{"formula": "gas-phase dissociation GeH2(tBu)⁻ → GeH2 + tBu⁻", "xc": "ωB97M-V//ωB97X-D3(BJ)", "remark": "not checked against measurements", "energy change on dissociation at 0 K [eV]": 3.45}